First-principles data

Within SevenNet-0 (machine-learned potential), K2MgH4 in I4/mmm, No. 139 (+1.2% biaxial strain in the (001) plane) is found to have a strain energy Es of 0.838 meV atom⁻¹ and an average in-plane stress (tensile positive) of 0.693 GPa. WMo3S5Se3 in Pm, No. 6 (+1% uniaxial strain along [010]) was studied in PBE+D3(BJ), where its strain energy Es equals 1.098 meV atom⁻¹ and its uniaxial stress (+ tensile, − compressive) equals 1.933 GPa. SiGe in P2_1/m, No. 11 (-1% biaxial strain in the (001) plane) was studied in GFN1-xTB (tight binding), where its strain energy Es equals 2.219 meV atom⁻¹ and its average in-plane stress (tensile positive) equals -1.543 GPa. Zn5S2Se3 in I-4m2, No. 119 (+1% biaxial strain in the (100) plane) was studied in PET-OMAD-S (machine-learned potential), where its strain energy Es equals 1.659 meV atom⁻¹ and its average in-plane stress (tensile positive) equals 1.252 GPa. Within DFT-LDA, AlBN2 in P-4m2, No. 115 (+1.2% shear strain between [100] and [001]) is found to have a strain energy Es of 0.783 meV atom⁻¹ and a τ_shear of 2.642 GPa. Within MACE-MPA-0 (machine-learned potential), Cd2InGa3O8 in R-3m (-1.2% biaxial strain in the (0001) plane) is found to have a strain energy Es of 2.854 meV atom⁻¹ and an average in-plane stress (tensile positive) of -3.100 GPa. Bi2Se3O10 in C2/c, No. 15 (-1.2% biaxial strain in the (001) plane) was studied in PET-MAD-S 1.6 (machine-learned potential), where its strain energy Es equals 0.932 meV atom⁻¹ and its average in-plane stress (tensile positive) equals -0.849 GPa. Within SevenNet-l3i5 (machine-learned potential), YSc2N3 in P-3m1, No. 164 (+1% biaxial strain in the (0001) plane, other dimensions held) is found to have a strain energy Es of 3.323 meV atom⁻¹ and an average in-plane stress (tensile positive) of 4.154 GPa. HgZn5Se6 in Pm, No. 6 (+2% biaxial strain in the (001) plane) was studied in SevenNet-l3i5 (machine-learned potential), where its strain energy Es equals 5.817 meV atom⁻¹ and its average in-plane stress (tensile positive) equals 1.843 GPa. Within Tersoff (force field), Ge3Si5 in Pm, No. 6 (-2.4% uniaxial strain along [100]) is found to have a strain energy Es of 5.499 meV atom⁻¹ and a uniaxial stress (+ tensile, − compressive) of -3.429 GPa. Within PET-OMAD-S (machine-learned potential), Nb6BiSb in Pm-3, No. 200 (-1% biaxial strain in the (001) plane) is found to have a strain energy Es of 3.827 meV atom⁻¹ and an average in-plane stress (tensile positive) of -3.355 GPa. polar orthorhombic ZrO2 (+3% uniaxial strain along [010], other dimensions held) was studied in PET-MAD-S 1.6 (machine-learned potential), where its strain energy Es equals 12.52 meV atom⁻¹ and its uniaxial stress (+ tensile, − compressive) equals 11.54 GPa.